Calculated properties

Formula & Symmetry & Method & Calculated smallest direct gap [eV] & experiment \\
\hline
carbon (C) & Fd$\bar{3}$m, No. 227 & evGW0@r²SCAN & 7.648 & smallest direct gap = 7.3 eV (diamond, Γ25'v to Γ15c) \\